Calculated properties

a wurtzite Ga0.67Sc0.33N(0001) thin-film capacitor with its top and bottom Ir(111) electrodes shorted together (8 cation layers thick, ordered alloy with minority cations in zigzag chains, fcc Ir strained to match the film, abrupt interfaces, single domain) was studied in r²SCAN+rVV10 (remark: not checked against measurements), where its out-of-plane polarization in the film's middle as a share of the bulk's equals 102 %.
Within RPBE at r²SCAN's lattice, the Ga-C pair (Ga_Hf–C_O) in ZrHfO4 (space group Pc) (polar orthorhombic phase, Hf and Zr in alternate (001) planes, charge +1, at a 4-fold site of O, C1 symmetry, local vibrational mode: the 2nd highest of 2, an asymmetric O-C-Zr stretch) (remark: its lab check passed, but had no case like this; may lie within the host's longitudinal optical band) is found to have a harmonic wavenumber of 792 cm-1.
the sublimation Ga2(C7H17N2O)2(Me)4(s) → Ga2(C7H17N2O)2(Me)4(g) (C7H17N2O has SMILES CN(C)CC([O-])CN(C)C) (molecular crystal, sp. gr. P-1, primitive cell with 1 formula unit, packing borrowed from the In analogue (hypothetical), fully ordered model of a disordered crystal) was studied in rev-vdW-DF2 (remark: this method missed its lab check on differences between like compounds; this functional's sublimation energies depend on the pseudopotentials), where its sublimation enthalpy at 298 K equals 135.9 kJ/mol.
HfCp(NMe2)3 adsorbed on amorphous HfO2 with 6.7 F per nm² (associative (non-dissociative) adsorption at 0.84 nm⁻²) was studied in r²SCAN+rVV10 (remark: not checked against measurements; one small patch, and a learned potential made the glass; the surface is metastable, as it has a lower form), where its adsorption energy (negative if bound) equals -2.39 eV.
O on N's site next to interstitial H in BN (space group F-43m) (charge +1, spin 1/2, about C3v symmetry, nucleus: N with 4 B at 1.54 to 1.57 Å, 4.54 Å from the atom with the most spin, mean of 3 alike) was studied in HSE06 (remark: this charge is never the stable one), where its isotropic ¹⁴N hyperfine coupling a equals 3.50 MHz, its axial ¹⁴N hyperfine coupling b (A∥ = a + 2b) equals 0.49 MHz, its quadrupole coupling eQVzz/h of ¹⁴N equals -0.19 MHz, its field-gradient asymmetry η equals 0.43, its net spin on the atom (in its Voronoi cell) equals 0.008 electrons and its net s spin on the atom (in its PAW sphere) equals 0.001 electrons.
thermal ALD of CuAl2 on Al-terminated θ-CuAl2(001) from [Cu(Me-amd)]2, then AlI3, then H2 (doses: 10 Pa for 2 s then 100 Pa for 10 s then 100 Pa for 10 s, with 5 s purges, Me-amd: N,N'-dimethylacetamidinate) was studied in a mean-field microkinetic model on RPBE//rev-vdW-DF2 (worse than guessing on published processes) (remark: this model missed its lab check; growth from the precursor alone may be false; the precursor already loosens a ligand as it lands; the model has no sink for the precursor's carbon, so any that stays limits growth; saturation is unsure, as dense layers rebuild the surface; no growth of CuAl2, with solid C favoured; that may be false, as this functional puts deposition too far uphill; not yet steady), where its net Al growth per cycle (200 °C) equals -0.056 atoms/nm² and its net Cu growth per cycle (200 °C) equals -0.025 atoms/nm².
Within PBEsol on HSE06 geometries, S on Si's site next to Sn on Si's site in diamond cubic Si (space group Fd-3m) (charge +1, spin 1/2, about C3v symmetry, nucleus: Si with 4 Si at 2.36 Å, 5.85 Å from the atom with the most spin, mean of 3 alike) (remark: probably depends on the cell's size; the isotropic part lacks core polarization) is found to have an isotropic ²⁹Si hyperfine coupling a of -14.8 MHz and an axial ²⁹Si hyperfine coupling b (A∥ = a + 2b) of -0.34 MHz.
Al3Sc (space group Pm-3m) (L12 structure, in biaxial tension in (111), equal strains in the plane, free along its normal) was studied in r²SCAN, where its lowest phonon frequency (over a small supercell's wavevectors without the translations, negative if imaginary, at 8% biaxial strain) equals 2.79 THz and its lowest phonon frequency (over a small supercell's wavevectors without the translations, negative if imaginary, at 10% biaxial strain) equals 1.51 THz.
Within harmonic transition-state theory on optB88-vdW//rev-vdW-DF2, the dissociation of adsorbed SiH2I2 into adsorbed SiHI2 and H on O-covered, Si-terminated tetragonal WSi2(112) (12.9 O nm⁻²) (slab area 1.24 × 10⁻¹⁴ cm² per cell) (remark: the same calculation in rev-vdW-DF2 missed its lab check on clean surfaces' barriers; the surface itself rearranges; may include a further rebuilding of the surface) is found to have a log10 of the backward rate constant in s⁻¹ (300 °C, per site at unit coverages) of -0.4 and a log10 of the reaction probability per collision from the gas (300 °C, if the layer doesn't block it) of -7.7.
Within r²SCAN+rVV10, the reaction BH2* → BH* + H* (decomposition of an adsorbed fragment; the group's H moves to a surface Si atom that is bonded to its site) at the two atoms of one dimer (Si-BH2 and bare Si) on otherwise H-covered 3C-SiC(001)-2×1 (1.52 nm² cell) (remark: this method missed its lab check on barriers; other bonds change too; the surface rearranged as it relaxed) is found to have an activation barrier of 0.94 eV and a reverse barrier of 1.09 eV.
the reactant complex of the gas-phase ligand exchange AlH(CH3)2 + Si(CH3)3(N(CH3)2) → AlH(N(CH3)2)(CH3) + Si(CH3)4 (singlet state) was studied in ωB97X-D3(BJ), where its entropy at 298 K and 1 bar relative to the separated reactants equals -212.4 J/(mol K) and its total Hirshfeld charge on the first reactant's atoms equals -0.32 e.
Within r²SCAN ΔSCF on r²SCAN+rVV10 geometries, a W atom (in F4W; bonded to 4 F, and to 3 Ge of the surface) of the adsorbed product of the step WF5* → WF4* + F* (earlier: WF6 dissociates at its bond to F) on bare Ge(100) in the p(2×2) buckled-dimer reconstruction (adsorbate coverage of 0.78 per nm²) (remark: not checked against measurements; the product may have lower forms; less sure for a transition metal in a compound) is found to have an initial-state part of the W 4f7/2 shift (relative to W bonded to 6 F in gaseous WF6) of -3.15 eV.
Within ωB97M-V/SMD//B3LYP-D4, the intermediate in aqueous H2O2 oxidation of the Si-Si bond of SiH2(SiH3)-SiH3, a silicon cluster model (1 further explicit water, etchant at 1 mol/L, multistep oxidation; at this point: with the bond whole) is found to have a Si-Si Wiberg bond order (bond to the leaving group) of 0.98, an intrinsic atomic orbital charge on the central Si of 0.18 e and an intrinsic atomic orbital charge on the leaving Si of 0.48 e.
A freestanding 1.75-nm-thick (001)-oriented thin film of Ni2Si (space group Pnma) (slab of 30 atomic layers cleaved to leave Ni 0.64 Å above the underlying Si plane on each face) was studied in r²SCAN (remark: this method missed its lab check on elements' work functions), where its work function equals 4.70 eV.
rocksalt-structured GaN with 25% of its cation sites taken by Be and 25% by Si (cell and ions relaxed to zero stress, single Ga24Be12Si12N48 SQS cell) was studied in HSE06 on r²SCAN+rVV10 geometries (remark: not checked against measurements), where its highest filled level relative to the wurtzite phase's (aligned at the anions) equals -0.13 eV and its lowest empty level relative to the wurtzite phase's (aligned at the anions) equals -0.95 eV.
Within HSE06, Cr at the Al position in 2H-AlN (total spin moment of 4 μB in the -1 charge state and 5 μB in the -2 charge state) (remark: such energies were too low in their lab check) is found to have a vertical photoionization energy (electron release from charge -2) of 1.27 eV and a vertical emission energy if radiative (hole capture at charge -2) of 4.32 eV.
scission of the Sn-O bond of Sn(CH3)2(OH)-OSn(OH)2CH3 by HF2⁻ in aqueous medium, with Sn(CH3)2(OH)-OSn(OH)2CH3 a cluster model of a tin-oxo resist (explicit solvation by 3 further H2O, 1 mol dm⁻³ etchant, mechanism in which the metal first coordinates the new ligand) was studied in LC-ωPBE-D3(BJ)/SMD//B3LYP-D4 (remark: this method missed its lab check; the change with temperature is unreliable; the metal has fewer neighbors than in many solids, so may react far more easily than its film; the metal may hold too few waters; ωB97M-V's barriers on metals are below measured ones; forms with a further bridge, which can be much lower, were left out), where its log10 of the Eyring rate per bond in s⁻¹ (80 °C, 1 mol/L of etchant) equals 6.5.
Within r²SCAN+rVV10, a single Ru atom adsorbed on Au(111) at a biaxial strain of −1.5% (remark: not checked against measurements) is found to have a hopping diffusion barrier in the easiest direction of 0.053 eV.
Within HSE06, tetragonal (P42/nmc) Hf0.75Zr0.25O2 with Gd on 12.5% of the cation sites and compensating vacancies on 3.12% of the O sites (stress-free, one quasi-random Hf21Zr7Gd4O62 cell) (remark: not checked against measurements; the tetragonal cell is distorted, and is tetragonal only on average; nearer to cubic than to tetragonal; 4f levels left out) is found to have a calculated band gap (counting any defect levels) of 5.70 eV.
Within r²SCAN+rVV10//rev-vdW-DF2, SiF2I2 bound to the Si-terminated (210) face of HfSi (unit cell with b < c < a) (remark: the same calculation in rev-vdW-DF2 missed its lab check; an adsorbate has partly split) is found to have an adsorption energy (negative if bound) of -1.97 eV and a formation energy (against HF(g), SiH4(g), HI(g) and H2(g)) of -5.96 eV.
Within DD-RSH-CAM, interstitial Au in wurtzite CdSe (space group P63mc) is found to have a distance from the Au atom to its nearest neighbour, Se (charge +1) of 2.40 Å.
Within a mean-field microkinetic model on RPBE//rev-vdW-DF2 (worse than guessing on published processes), a thermal MoCl5–H2–NH3 ABC ALD cycle for Mo2N on the Mo/N-terminated (001) face of β-Mo2N (doses: 10 Pa for 2 s then 100 Pa for 10 s then 100 Pa for 10 s, with 5 s purges) (remark: this model missed its lab check; the model lacks some of a nitride's states, so a lack of growth may be false; saturation is unsure, as dense layers rebuild the surface; no growth of Mo2N, with solid MoCl2 favoured; that may be false, as this functional puts deposition too far uphill) is found to have a net Mo growth per cycle (100 °C) of 0.00 atoms/nm² and a net N growth per cycle (100 °C) of 0.00 atoms/nm².
Within r²SCAN, an O vacancy with added 2 H near the interface of SiO2 on Si(001) (model 2) (within non-crystalline SiO2, 0.2 Å from interface no. 1) (remark: one site in one model; this method missed its lab check) is found to have a Si-H bond length (charge state 0) of 1.460 Å, a harmonic Si-H stretch wavenumber (charge state 0) of 2329 cm-1, an anharmonic Si-H stretch wavenumber (charge state 0) of 2261 cm-1, a harmonic Si-D stretch wavenumber (charge state 0) of 1676 cm-1 and an anharmonic Si-D stretch wavenumber (charge state 0) of 1641 cm-1.
Within r²SCAN+rVV10 with PBEsol's Born charges and ε∞, perovskite SrTiO3 with 3 Nd for Sr and 3 Al for Ti in 8 formula units (one quasi-random cell, stress-free, space group P1, pseudocubic axes a ≤ b ≤ c, single domain at 0 K and fixed strain) (remark: this method missed its lab check; the cell is polar, so this may be a frozen ferroelectric's response; omits the quantum motion that keeps real SrTiO3 non-polar) is found to have a permittivity between fields of ±1 MV/cm (along b) of 95.1, a polarization induced by 1 MV/cm (along b, in the stiffer sense) of 7.62 μC/cm², an energy density stored at 1 MV/cm (along b, in the stiffer sense) of 3.43 J/cm³, a polarization induced by 1 MV/cm (along b, in the softer sense) of 9.04 μC/cm² and an energy density stored at 1 MV/cm (along b, in the softer sense) of 4.19 J/cm³.